Calculated properties

[r2SCAN+U+rVV10] RbVWCl6 (Cm): V/N = 28.3 Å^3/atom
[r²SCAN] MgPt3 (#221): density = 16.70 g cm⁻³, E_hull (compound itself excluded from the hull) = -45 meV per atom, cohesive energy = 5.31 eV/atom, D(EF) = 0.94 per eV per atom
[r2SCAN+U+rVV10] NiCoO2 (#123): E_form = -1.22 eV/atom
[r2SCAN+U] LiVO2(SO4) (#33): density = 2.89 g cm⁻³, E_hull (compound itself excluded from the hull) = 54 meV per atom
[r²SCAN] Mn3Ta6O11 (#164): density = 9.74 g cm⁻³, E_hull (compound itself excluded from the hull) = 41 meV per atom, cohesive energy = 6.80 eV/atom
[HSE06] Pd2S3Cl (C2/m): calculated minimum vertical gap between the valence and conduction bands = 1.27 eV
[r2SCAN+U+rVV10] LiCo2O4 (#15): largest local moment = 1.01 μB, magnetisation μ0M = 0.00 T, FM stabilisation energy against the most favourable competing order = -5 meV per magnetic atom
[PBE] CrIrO4 (#113): calculated band-gap energy = 0.00 eV
[r2SCAN+U] Ra2MnSiO6 (#26): calculated minimum vertical gap between the valence and conduction bands = 2.82 eV
[r2SCAN+rVV10] SbTe2 (#12): density = 5.89 g cm⁻³, cohesive energy = 2.67 eV/atom
[r²SCAN] Cs2NbSBr5 (#107): density = 4.14 g cm⁻³, E_hull (compound itself excluded from the hull) = -12 meV per atom, cohesive energy = 3.48 eV/atom
[PBE] Cs4RbAu5 (P4/m): V/N = 40.7 Å^3/atom
[evGW0] HfAs2O6F2 (#147): calculated band-gap energy = 8.35 eV
[r2SCAN+rVV10] ordered TlTe0.5S1.5 (#62): E_form = -0.28 eV/atom
[r²SCAN] TaO(AsO4) (#85): E_form = -2.21 eV/atom
[rev-vdW-DF2] SnH4 (I4/mmm): net spin moment = 0.00 μB/atom
[HSE06] CsSrAs (#129): calculated minimum vertical gap between the valence and conduction bands = 1.87 eV
[r²SCAN] SrAs (#189): density = 4.36 g cm⁻³, E_hull (compound itself excluded from the hull) = -31 meV per atom, cohesive energy = 3.62 eV/atom
[r²SCAN] La2NiSn4 (Amm2): E_form = -0.71 eV/atom
[r2SCAN+rVV10] RuPSe (#14): density = 7.10 g cm⁻³, cohesive energy = 5.02 eV/atom; vs lab value: density 7.14 g/cm³ (arsenopyrite type, 298 K, X-ray density)
[r2SCAN+rVV10] AgCuO2 (P21/c), no spin: E_form = -0.53 eV/atom
[r²SCAN] NaPdTl (#47), no spin: V/N = 24.4 Å^3/atom
[r²SCAN] La2CeAs3 (I4/mmm): density = 6.07 g cm⁻³, E_hull (compound itself excluded from the hull) = 2 meV per atom, cohesive energy = 5.21 eV/atom, D(EF) = 0.39 per eV per atom
[r²SCAN] AlAsO3 (#148): calculated band-gap energy = 4.40 eV